YAu2Te3 (space group C2/m, #12) | r2SCAN+rVV10 | formation energy from the elements: -0.65 eV atom⁻¹
Zr3CoGe3 (space group C2/m, #12) | r2SCAN meta-GGA | formation energy from the elements: -0.78 eV atom⁻¹
CuIn4 (space group P4/mmm, #123) | r2SCAN meta-GGA | formation energy from the elements: -0.02 eV atom⁻¹
VMoCr14 (space group Cmmm, #65) | r2SCAN meta-GGA | formation energy from the elements: 0.02 eV atom⁻¹
FeGeOTe (space group P4/nmm, #129) | r2SCAN meta-GGA | formation energy from the elements: -0.54 eV atom⁻¹
C7H10ClN (space group Pca21, #29) | r2SCAN+rVV10 | formation energy from the elements: -0.20 eV atom⁻¹
LaMg2Sn2 (space group I4/mmm) | r2SCAN meta-GGA | formation energy from the elements: -0.54 eV atom⁻¹
alpha-DyAl3 | r2SCAN meta-GGA | formation energy from the elements: -0.47 eV atom⁻¹
C19H15N3 (space group P-1, #2) | r2SCAN+rVV10 | formation energy from the elements: 0.02 eV atom⁻¹
KF3 (space group P212121, #19) | r2SCAN meta-GGA | formation energy from the elements: -1.56 eV atom⁻¹
MgMn6Ge6 (space group Immm) | r2SCAN meta-GGA | formation energy from the elements: -0.13 eV atom⁻¹
La2Rh2Bi (space group P4/mbm, #127) | r2SCAN meta-GGA | formation energy from the elements: -0.83 eV atom⁻¹
Cs2KAsBr6 (space group Fm-3m, #225) | r2SCAN+rVV10 | formation energy from the elements: -1.42 eV atom⁻¹
Y11Pt4Ga9 (space group Cmmm, #65) | r2SCAN meta-GGA | formation energy from the elements: -0.89 eV atom⁻¹
TlMgNpCl6 (space group P-31c, #163) | r2SCAN+U | formation energy from the elements: -2.03 eV atom⁻¹
Cu6GaO8Cl (space group Fm-3m, #225) | r2SCAN meta-GGA | formation energy from the elements: -0.96 eV atom⁻¹